(010)-oriented Nb2WRuO8 surface (space group Cmmm, #65), film 6.9 angstroms in thickness by vdW-DF3-opt2 → WF 5.15 eV
Au8Ag3Ga2 (space group Cmmm), neutral Ag vacancy (12-fold site), 26-atom cell, from the pure elements by r2SCAN → E_form 0.53 eV
D024 TiPd3 (space group P63/mmc, #194), point defect Na(Ti) (site 2 of 2), 1 out of 12 by r2SCAN → lattice parameter a 5.525 Å, lattice constant c 8.971 Å, average bond length at the dopant site (12 nearest neighbors) 2.820 Å, change in cell volume per atom 0.445 %
Mg4Au5Al (space group P4/mmm), (110) surface, 9.2 Å film by LDA (remark: doubtful: it includes the strain energy of another functional's geometry) → specific surface energy 1.25 J/m²